Simulation summary

Q: What does DFT (LDA) give for silicon-XII (+2% biaxial strain parallel to (0001))?
A: The lowest optical phonon at the zone centre (negative if imaginary) is 132.4 cm⁻¹.

Q: What does rSCAN give for monoclinic ClKO₃?
A: The hole mass (harmonic mean over directions) is 6.499 m_e.